First-principles data

compound & symmetry & system & theory & result \\
\hline
CuSn4 & Ccce & (110) surface, 5.6 Å film & GGA-PBEsol & γ_surf 0.48 J m⁻² \\
SnGeTe2 & Cm & (010) surface, 10.7 Å film & r²SCAN & E_vac − E_VBM 4.86 eV \\